CaMg2PBi in P3m1, +1.2% biaxial strain in the (11-20) plane
functional: DFT (PBEsol)
remark: without LO-TO splitting
top optical phonon: 286 cm⁻¹

SnGe in P63mc, -0.8% uniaxial strain along [11-20]
functional: GFN1-xTB (tight binding)
remark: without LO-TO splitting
top optical phonon: 238 cm⁻¹

hcp cobalt
functional: DFT-LDA
remark: without LO-TO splitting
top optical phonon: 300 cm⁻¹

Bi2RuFeO6 in R3
functional: PET-OMat-S (machine-learned potential)
remark: without LO-TO splitting
top optical phonon: 609 cm⁻¹

MnPdNi2 in I4/mmm
functional: SevenNet-0 (machine-learned potential)
remark: without LO-TO splitting
top optical phonon: 225 cm⁻¹

Al2AsSb in P-4m2, on the lattice of Al2PSb
functional: DFT (PBE)
remark: without LO-TO splitting
top optical phonon: 375 cm⁻¹

NbO2, sheet
functional: PET-MAD-S 1.6 (machine-learned potential)
remark: without LO-TO splitting
top optical phonon: 575 cm⁻¹

PtH4 in I41md, -1% biaxial strain in the (001) plane
functional: PET-OMAD-S (machine-learned potential)
remark: without LO-TO splitting
top optical phonon: 2256 cm⁻¹

HfNbCN in P4/mmm
functional: SevenNet-0 (machine-learned potential)
remark: without LO-TO splitting
top optical phonon: 449 cm⁻¹

TaW2 in Fmmm, +2.4% biaxial strain in the (001) plane, other dimensions held
functional: MACE-MPA-0 (machine-learned potential)
remark: without LO-TO splitting
top optical phonon: 164 cm⁻¹

Al5P2As3 in R3m
functional: MACE-MPA-0+D3(BJ) (machine-learned potential)
remark: without LO-TO splitting
top optical phonon: 436 cm⁻¹

Ag2TaNbO6 in P4/m
functional: MACE-MPA-0 (machine-learned potential)
remark: without LO-TO splitting
top optical phonon: 828 cm⁻¹